Task: estimate the r2SCAN + SOC result for electrons in GaTe (space group R-3m) (remark: The undoped crystal's own electrons and holes change the coefficient by 10 μV/K or more up to 10¹⁸ per cm³ at 600 K and up to 10¹⁹ at 900 K, and the second set's often at heavier doping and lower temperature too. Those values hang on the gap, and on giving electrons and holes the same relaxation time. r2SCAN usually makes a gap too narrow. HSE06 gives these bands a gap of 0.70 eV).
Answer: Seebeck coefficient at 900 K (doping 1e+18 per cm³) -102 μV/K, Seebeck coefficient at 900 K (doping 1e+19 per cm³) -277 μV/K and Seebeck coefficient at 900 K (doping 1e+20 per cm³) -183 μV/K

Q: What does r2SCAN + SOC give for electron carriers in tetragonal potassium tetrafluoroaurate (space group I4/mcm)?
A: The Seebeck coefficient at 900 K (doping 1e+18 per cm³) is -827 μV/K, the Seebeck coefficient at 900 K (doping 1e+19 per cm³) is -629 μV/K, the Seebeck coefficient at 900 K (doping 1e+20 per cm³) is -430 μV/K and the Seebeck coefficient at 900 K (doping 1e+21 per cm³) is -230 μV/K.

Task: estimate the HSE06 + SOC result for holes in X1 phase yttrium orthosilicate.
Answer: Seebeck coefficient at 900 K (doping 1e+18 per cm³) 784 μV/K, Seebeck coefficient at 900 K (doping 1e+19 per cm³) 585 μV/K, Seebeck coefficient at 900 K (doping 1e+20 per cm³) 387 μV/K and Seebeck coefficient at 900 K (doping 1e+21 per cm³) 187 μV/K

Task: estimate the HSE06 + SOC result for electron carriers in tetragonal ordered ZnSn0.5Si0.5As2 (space group I-4).
Answer: Seebeck coefficient at 900 K (doping 1e+18 per cm³) -518 μV/K, Seebeck coefficient at 900 K (doping 1e+19 per cm³) -336 μV/K, Seebeck coefficient at 900 K (doping 1e+20 per cm³) -202 μV/K and Seebeck coefficient at 900 K (doping 1e+21 per cm³) -109 μV/K

Q: What does r2SCAN + SOC give for holes in cubic terbium titanate (space group Fd-3m)?
A: The Seebeck coefficient at 900 K (doping 1e+18 per cm³) is 808 μV/K, the Seebeck coefficient at 900 K (doping 1e+19 per cm³) is 610 μV/K, the Seebeck coefficient at 900 K (doping 1e+20 per cm³) is 412 μV/K and the Seebeck coefficient at 900 K (doping 1e+21 per cm³) is 212 μV/K.

Task: estimate the r2SCAN + SOC result for holes in tetragonal Pd5SnSi (space group P4/mmm) (remark: The undoped crystal's own electrons and holes change the coefficient by 10 μV/K or more up to 10²⁰ per cm³ at 300 K, up to 10²¹ at 600 K and up to 10²¹ at 900 K, and the second set's often at heavier doping and lower temperature too. Those values hang on the overlap, and on giving electrons and holes the same relaxation time).
Answer: Seebeck coefficient at 900 K (doping 1e+18 per cm³) 9 μV/K, Seebeck coefficient at 900 K (doping 1e+19 per cm³) 9 μV/K, Seebeck coefficient at 900 K (doping 1e+20 per cm³) 10 μV/K and Seebeck coefficient at 900 K (doping 1e+21 per cm³) 18 μV/K

Task: estimate the r2SCAN + SOC result for holes in cubic Ag3CrO4F (space group P-43m) (remark: The undoped crystal's own electrons and holes change the coefficient by 10 μV/K or more up to 10¹⁸ per cm³ at 900 K, and the second set's often at heavier doping and lower temperature too. Those values hang on the gap, and on giving electrons and holes the same relaxation time. r2SCAN usually makes a gap too narrow. HSE06 gives these bands a gap of 2.45 eV).
Answer: Seebeck coefficient at 900 K (doping 1e+18 per cm³) 764 μV/K, Seebeck coefficient at 900 K (doping 1e+19 per cm³) 582 μV/K, Seebeck coefficient at 900 K (doping 1e+20 per cm³) 384 μV/K and Seebeck coefficient at 900 K (doping 1e+21 per cm³) 193 μV/K

Q: What does HSE06 + SOC give for holes in Sn2B2O5 (space group P1)?
A: The Seebeck coefficient at 900 K (doping 1e+18 per cm³) is 758 μV/K, the Seebeck coefficient at 900 K (doping 1e+19 per cm³) is 560 μV/K, the Seebeck coefficient at 900 K (doping 1e+20 per cm³) is 361 μV/K and the Seebeck coefficient at 900 K (doping 1e+21 per cm³) is 154 μV/K.

Task: estimate the HSE06 + SOC result for electron carriers in tetragonal CaAgSeF (space group P4/nmm).
Answer: Seebeck coefficient at 900 K (doping 1e+18 per cm³) -484 μV/K, Seebeck coefficient at 900 K (doping 1e+19 per cm³) -290 μV/K and Seebeck coefficient at 900 K (doping 1e+20 per cm³) -121 μV/K

Q: What does r2SCAN + SOC give for holes in rhombohedral LiYS2 (space group R-3m)?
A: The Seebeck coefficient at 900 K (doping 1e+18 per cm³) is 711 μV/K, the Seebeck coefficient at 900 K (doping 1e+19 per cm³) is 513 μV/K, the Seebeck coefficient at 900 K (doping 1e+20 per cm³) is 318 μV/K and the Seebeck coefficient at 900 K (doping 1e+21 per cm³) is 153 μV/K.

Q: What does HSE06 + SOC give for holes in Sr2TiO3F2 (space group P4/nmm)?
A: The Seebeck coefficient at 900 K (doping 1e+18 per cm³) is 685 μV/K, the Seebeck coefficient at 900 K (doping 1e+19 per cm³) is 487 μV/K, the Seebeck coefficient at 900 K (doping 1e+20 per cm³) is 288 μV/K and the Seebeck coefficient at 900 K (doping 1e+21 per cm³) is 98 μV/K.

Q: What does r2SCAN + SOC give for electron carriers in orthorhombic lead tetraborate (space group Pmn2_1)?
A: The Seebeck coefficient at 900 K (doping 1e+18 per cm³) is -630 μV/K, the Seebeck coefficient at 900 K (doping 1e+19 per cm³) is -432 μV/K, the Seebeck coefficient at 900 K (doping 1e+20 per cm³) is -239 μV/K and the Seebeck coefficient at 900 K (doping 1e+21 per cm³) is -81 μV/K.

Q: What does HSE06 + SOC give for holes in calcium carbonate-IIIb?
A: The Seebeck coefficient at 900 K (doping 1e+18 per cm³) is 797 μV/K, the Seebeck coefficient at 900 K (doping 1e+19 per cm³) is 599 μV/K, the Seebeck coefficient at 900 K (doping 1e+20 per cm³) is 401 μV/K and the Seebeck coefficient at 900 K (doping 1e+21 per cm³) is 203 μV/K.

Q: What does HSE06 + SOC give for electron carriers in cubic NbPtGa (space group F-43m)?
A: The Seebeck coefficient at 900 K (doping 1e+18 per cm³) is -517 μV/K, the Seebeck coefficient at 900 K (doping 1e+19 per cm³) is -386 μV/K, the Seebeck coefficient at 900 K (doping 1e+20 per cm³) is -205 μV/K and the Seebeck coefficient at 900 K (doping 1e+21 per cm³) is -99 μV/K.

Task: estimate the r2SCAN + SOC result for electron carriers in cubic calcium hexafluorosilicate (space group Fm-3m).
Answer: Seebeck coefficient at 900 K (doping 1e+18 per cm³) -578 μV/K, Seebeck coefficient at 900 K (doping 1e+19 per cm³) -380 μV/K and Seebeck coefficient at 900 K (doping 1e+20 per cm³) -192 μV/K

Task: estimate the r2SCAN + SOC result for holes in hexagonal Sr3Co(CN)3 (space group P6_3/m) (remark: The undoped crystal's own electrons and holes change the coefficient by 10 μV/K or more up to 10¹⁸ per cm³ at 900 K, and the second set's often at heavier doping and lower temperature too. Those values hang on the gap, and on giving electrons and holes the same relaxation time. r2SCAN usually makes a gap too narrow. HSE06 gives these bands a gap of 1.68 eV).
Answer: Seebeck coefficient at 900 K (doping 1e+18 per cm³) 551 μV/K, Seebeck coefficient at 900 K (doping 1e+19 per cm³) 608 μV/K, Seebeck coefficient at 900 K (doping 1e+20 per cm³) 412 μV/K and Seebeck coefficient at 900 K (doping 1e+21 per cm³) 209 μV/K

Q: What does HSE06 + SOC give for holes in normal spinel magnesium indium sulfide?
A: The Seebeck coefficient at 900 K (doping 1e+18 per cm³) is 857 μV/K, the Seebeck coefficient at 900 K (doping 1e+19 per cm³) is 659 μV/K, the Seebeck coefficient at 900 K (doping 1e+20 per cm³) is 460 μV/K and the Seebeck coefficient at 900 K (doping 1e+21 per cm³) is 261 μV/K.

Q: What does HSE06 + SOC give for electrons in Ga3AsSe3 (space group Cm)?
A: The Seebeck coefficient at 900 K (doping 1e+18 per cm³) is -436 μV/K, the Seebeck coefficient at 900 K (doping 1e+19 per cm³) is -255 μV/K and the Seebeck coefficient at 900 K (doping 1e+20 per cm³) is -151 μV/K.

Q: What does HSE06 + SOC give for electrons in PtSnSe (space group Pca21)?
A: The Seebeck coefficient at 900 K (doping 1e+18 per cm³) is -249 μV/K, the Seebeck coefficient at 900 K (doping 1e+19 per cm³) is -377 μV/K, the Seebeck coefficient at 900 K (doping 1e+20 per cm³) is -217 μV/K and the Seebeck coefficient at 900 K (doping 1e+21 per cm³) is -93 μV/K.

Task: estimate the HSE06 + SOC result for electron carriers in monoclinic Ba3Ge2N2 (space group P2_1/m).
Answer: Seebeck coefficient at 900 K (doping 1e+18 per cm³) -15 μV/K, Seebeck coefficient at 900 K (doping 1e+19 per cm³) -15 μV/K, Seebeck coefficient at 900 K (doping 1e+20 per cm³) -15 μV/K and Seebeck coefficient at 900 K (doping 1e+21 per cm³) -10 μV/K

Q: What does HSE06 + SOC give for holes in monoclinic Ca2GaGeP (space group P2_1/m)?
A: The Seebeck coefficient at 900 K (doping 1e+18 per cm³) is 89 μV/K, the Seebeck coefficient at 900 K (doping 1e+19 per cm³) is 158 μV/K and the Seebeck coefficient at 900 K (doping 1e+20 per cm³) is 141 μV/K.

Task: estimate the HSE06 + SOC result for holes in rhombohedral Zn2ScSbO6 (space group R3).
Answer: Seebeck coefficient at 900 K (doping 1e+18 per cm³) 860 μV/K, Seebeck coefficient at 900 K (doping 1e+19 per cm³) 662 μV/K, Seebeck coefficient at 900 K (doping 1e+20 per cm³) 463 μV/K and Seebeck coefficient at 900 K (doping 1e+21 per cm³) 265 μV/K

Task: estimate the HSE06 + SOC result for electron carriers in trigonal Ba3Ge6O9N4 (space group P3).
Answer: Seebeck coefficient at 900 K (doping 1e+18 per cm³) -519 μV/K, Seebeck coefficient at 900 K (doping 1e+19 per cm³) -323 μV/K and Seebeck coefficient at 900 K (doping 1e+20 per cm³) -144 μV/K

Q: What does HSE06 + SOC give for electron carriers in orthorhombic BaPbSi2O6 (space group Cmcm)?
A: The Seebeck coefficient at 900 K (doping 1e+18 per cm³) is -720 μV/K, the Seebeck coefficient at 900 K (doping 1e+19 per cm³) is -521 μV/K, the Seebeck coefficient at 900 K (doping 1e+20 per cm³) is -322 μV/K and the Seebeck coefficient at 900 K (doping 1e+21 per cm³) is -122 μV/K.

Task: estimate the r2SCAN + SOC result for electrons in SrZrV2O8 (space group P-3m1).
Answer: Seebeck coefficient at 900 K (doping 1e+18 per cm³) -756 μV/K, Seebeck coefficient at 900 K (doping 1e+19 per cm³) -558 μV/K, Seebeck coefficient at 900 K (doping 1e+20 per cm³) -361 μV/K and Seebeck coefficient at 900 K (doping 1e+21 per cm³) -174 μV/K

Task: estimate the r2SCAN + SOC result for holes in tetragonal MgAu2O4 (space group I4_1/a).
Answer: Seebeck coefficient at 900 K (doping 1e+18 per cm³) 803 μV/K, Seebeck coefficient at 900 K (doping 1e+19 per cm³) 604 μV/K, Seebeck coefficient at 900 K (doping 1e+20 per cm³) 406 μV/K and Seebeck coefficient at 900 K (doping 1e+21 per cm³) 204 μV/K

Q: What does HSE06 + SOC give for electron carriers in rhombohedral As2Te2Se (space group R-3m)?
A: The Seebeck coefficient at 900 K (doping 1e+18 per cm³) is -239 μV/K, the Seebeck coefficient at 900 K (doping 1e+19 per cm³) is -356 μV/K, the Seebeck coefficient at 900 K (doping 1e+20 per cm³) is -224 μV/K and the Seebeck coefficient at 900 K (doping 1e+21 per cm³) is -132 μV/K.

Task: estimate the r2SCAN + SOC result for holes in orthorhombic GaGeF5 (space group Immm).
Answer: Seebeck coefficient at 900 K (doping 1e+18 per cm³) 786 μV/K, Seebeck coefficient at 900 K (doping 1e+19 per cm³) 588 μV/K, Seebeck coefficient at 900 K (doping 1e+20 per cm³) 390 μV/K and Seebeck coefficient at 900 K (doping 1e+21 per cm³) 194 μV/K

Q: What does r2SCAN + SOC give for electrons in K3Na2LiTeO6 (space group Cc)?
A: The Seebeck coefficient at 900 K (doping 1e+18 per cm³) is -539 μV/K, the Seebeck coefficient at 900 K (doping 1e+19 per cm³) is -343 μV/K and the Seebeck coefficient at 900 K (doping 1e+20 per cm³) is -160 μV/K.

Task: estimate the HSE06 + SOC result for electrons in Li2Ga2GeS6 (space group Fdd2).
Answer: Seebeck coefficient at 900 K (doping 1e+18 per cm³) -721 μV/K, Seebeck coefficient at 900 K (doping 1e+19 per cm³) -523 μV/K, Seebeck coefficient at 900 K (doping 1e+20 per cm³) -325 μV/K and Seebeck coefficient at 900 K (doping 1e+21 per cm³) -128 μV/K

Task: estimate the r2SCAN + SOC result for holes in alpha-Bi2O2(SeO3) (space group Aem2).
Answer: Seebeck coefficient at 900 K (doping 1e+18 per cm³) 728 μV/K, Seebeck coefficient at 900 K (doping 1e+19 per cm³) 530 μV/K, Seebeck coefficient at 900 K (doping 1e+20 per cm³) 332 μV/K and Seebeck coefficient at 900 K (doping 1e+21 per cm³) 138 μV/K

Task: estimate the r2SCAN + SOC result for holes in monoclinic Sr5CaSe6 (space group C2/m).
Answer: Seebeck coefficient at 900 K (doping 1e+18 per cm³) 659 μV/K, Seebeck coefficient at 900 K (doping 1e+19 per cm³) 461 μV/K, Seebeck coefficient at 900 K (doping 1e+20 per cm³) 269 μV/K and Seebeck coefficient at 900 K (doping 1e+21 per cm³) 114 μV/K